First-principles data

O interstitial at the asymmetric Σ75 (3 -4 0)/(2 -11 10) grain boundary in fcc Rh (misorientation 52.2°) (MLFF-screened site, rank 3 out of 164 counting from the most stable, areal solute concentration 0.92 atoms/nm²) was studied in DFT (r2SCAN), where its shortest O-Rh distance equals 2.00 Å, its Bader charge of the O solute equals -0.87 e and its Voronoi volume of the O solute equals 11.1 Å³.